Computed values

With r²SCAN, we obtain for the (100) surface of RuCo2CuAl4 in I4/mmm (5.9 Å film) a magnetic moment of 0.23 μB per atom.
With SOGGA, we obtain for FeTa2O6 in C2/m a magnetic moment of 0.44 μB per atom.
Calculations on triclinic PdFe3CuNi2 in #1 with HSE06 yield a magnetic moment of 1.61 μB per atom.
With TASK, we obtain for Nd2O2S in P-3m1 a magnetic moment of 1.20 μB per atom.
Calculations on a (101)-oriented tetragonal MnCo5Ga4 surface in #123 (film 11.1 angstroms in thickness) with PBEsol yield a magnetic moment of 0.61 μB per atom.
Calculations on a (010) thin film of RbCo3O6 (≈13-Å-thick layer with the outermost Co substituted by Ir, indices in the ordered crystal's lattice basis) with LDA yield a magnetic moment of 0.18 μB per atom.
Calculations on Fe2HfSi2 in Pbcm with r²SCAN yield a magnetic moment of 0.37 μB per atom.
With PBEsol, we obtain for Ti3Au4Al in I4/mmm a magnetic moment of 0.23 μB per atom.
Calculations on a (100)-oriented orthorhombic BaCoO3 surface in #63 (film 5.7 angstroms in thickness) with PBEsol yield a magnetic moment of 0.44 μB per atom.
With HSE12, we obtain for a (100) thin film of ScHfSn (film thickness ca. 8 Å, Miller indices {110} in the underlying tetragonal lattice, Ti substitution at the outermost Sc positions) a magnetic moment of 0.18 μB per atom.
With rMS-RPBEl, we obtain for a (100)-oriented orthorhombic CoSi surface in #62 (film 7.9 angstroms in thickness) a magnetic moment of 0.43 μB per atom.
Calculations on tetragonal Mn3Fe4 in #139 with r²SCAN+rVV10 yield a magnetic moment of 1.77 μB per atom.
With GAM, we obtain for a (110)-oriented tetragonal Co4Pt4Ni surface in #139 (film 11.2 angstroms in thickness) a magnetic moment of 1.16 μB per atom.
Calculations on the (110) surface of Co5CuGa4 in P4/mmm (6.0 Å film) with HSE12s yield a magnetic moment of 0.92 μB per atom.
With PBEsol, we obtain for zircon-type TbVO4 a magnetic moment of 1.00 μB per atom.
With r²SCAN+rVV10, we obtain for a (110)-oriented tetragonal CrTiZrN3 surface in #107 (film 8.7 angstroms in thickness) a magnetic moment of 0.46 μB per atom.
With r²SCAN-L, we obtain for rhombohedral MgY2CoO6 in #148 a magnetic moment of 0.10 μB per atom.
With PBEsol, we obtain for a (110)-oriented tetragonal V4Rh5 surface in #139 (film 11.3 angstroms in thickness) a magnetic moment of 0.32 μB per atom.
With WC, we obtain for tetragonal MnCo3Al4 in #123 a magnetic moment of 0.23 μB per atom.
With PBEsol, we obtain for the (100) surface of SmOBr in P4/nmm (7.8 Å film) a magnetic moment of 1.67 μB per atom.
Calculations on a sheet of FeNiTe in P-3m1 (1 layer) with LDA yield a magnetic moment of 0.77 μB per atom.
With r²SCAN+rVV10, we obtain for a (10-10)-oriented trigonal Cu2FeAlO4 surface in #164 (film 7.3 angstroms in thickness) a magnetic moment of 0.62 μB per atom.
Calculations on monoclinic FePd8CuNi in #8 with PBEsol yield a magnetic moment of 0.57 μB per atom.
Calculations on a (001)-oriented orthorhombic TiVO4 surface in #51 (film 9.4 angstroms in thickness) with HISS yield a magnetic moment of 0.17 μB per atom.
With HISS, we obtain for a (100) thin film of GdVO4 (≈7 Å thick, O → S substitution at the outermost O sites) a magnetic moment of 1.17 μB per atom.
With LDA, we obtain for a (001) film of HfCrP (about 8 Å thick, with Fe for the outermost Hf) a magnetic moment of 0.00 μB per atom.
Calculations on tetragonal Fe3PtAl4 in #123 with PBEsol yield a magnetic moment of 0.14 μB per atom.
With r²SCAN+rVV10, we obtain for a free-standing 2D crystal of rhombohedral MgNi3F8 in #166 (1 ML) a magnetic moment of 0.50 μB per atom.
With HSE06, we obtain for xenotime HoPO4 a magnetic moment of 0.67 μB per atom.
Calculations on monoclinic Fe3Co6Ni2Pd4 in #8 with r²SCAN yield a magnetic moment of 1.51 μB per atom.
Calculations on the (001) surface of RbTiSe2 in C2/c (11.0 Å film) with r²SCAN yield a magnetic moment of 0.25 μB per atom.
Calculations on the (110) surface of CoCr2Se4 in C2/m (6.8 Å film) with r²SCAN+rVV10 yield a magnetic moment of 1.00 μB per atom.